crystal & space group & case & theory & remark & substitution energy [eV] \\
\hline
InGa$_{5}$PAs$_{5}$ & P2 & O on the As site (site 3 of 3), 1 in 10 & r2SCAN & - & -0.42 \\
AlB2-type titanium diboride & P6/mmm & Re on the Ti site, 1 in 8 & PET-MAD-S 1.6 (machine-learned potential) & - & 2.87 \\
K$_{3}$TeH & Pm$\bar{3}$m & S on the Te site, 1 in 8 & HSE06 & doubtful: it includes the strain energy of another functional's geometry & 0.60 \\
4Hc-tantalum(IV) selenide & - & I on the Se site (site 2 of 4), 1 in 24 & rev-vdW-DF2 & doubtful: it includes the strain energy of another functional's geometry & 0.09 \\
TaFePd$_{14}$ & P4/mmm & Pt on the Pd site (site 4 of 5), 1 in 28 & HSE06 & - & -0.18 \\
D022 NbAl3 & I4/mmm & Rh substituting for Nb, 1 in 9 & OFR2 & doubtful: it includes the strain energy of another functional's geometry & 0.42 \\
RbTlIn2I4 & P2/m & Hg substituting for Tl, 1 in 4 & PBEsol & - & 1.34 \\
Au$_{7}$Al$_{5}$ & C2/m & Tl on the Al site (12-fold site), 1 in 15 & HSE06 & - & 1.66 \\